crystal; system; functional; shortest Ru–Al bond length [angstrom]; largest bonded Ru–Al distance [angstrom]; shortest Ru–Ru bond length [angstrom]; largest bonded Ru–Ru distance [angstrom]; r(Ru_surf–C_ads) [angstrom]; r(Ru_surf–O_ads) [angstrom]
clean RuAl(110) surface; "surface Ru atom (bonded to 6 Al and 4 Ru, and to C and O of the adsorbate; level with the adsorbate-free surface's top heavy atom) beside intact adsorbed hexafluoroacetylacetone (enol), coverage 1.00 per nm²"; r2SCAN+rVV10; 2.53; 2.68; 2.94; 2.99; 2.09; 2.20